Simulation summary

Within r2SCAN+rVV10, SrYInBr6 [#163] is found to have a distance to the next valence band of 0.41 eV.
Within r2SCAN, Ru5PtAl6 [#71] is found to have a nearest neighbours (Ru–Al) of 2.55 Å and a nearest neighbours (Pt–Al) of 2.63 Å.
PdRh2S4 [#227] was studied in r2SCAN, where its highest NQR line (S) equals 1.43 MHz.
LaInSn6 [#123] was studied in r2SCAN, where its states at the Fermi level per eV per atom of its element (La 5d) equals 0.43, its states at the Fermi level per eV per atom of its element (La 4f) equals 0.12, its states at the Fermi level per eV per atom of its element (In 5s) equals 0.25, its states at the Fermi level per eV per atom of its element (In 5p) equals 0.11, its states at the Fermi level per eV per atom of its element (Sn 5s) equals 0.046 and its states at the Fermi level per eV per atom of its element (Sn 5p) equals 0.28.